## Si, platinum-hydrogen pair (Pt_Si–H_i), charge 0, Cs symmetry, local vibrational mode: the 2nd highest of 3, a bend or wag of H across its bond to Pt
PBEsol at r2SCAN's lattice results
harmonic vibrational frequency (64-site supercell, single k-point): 569 cm^-1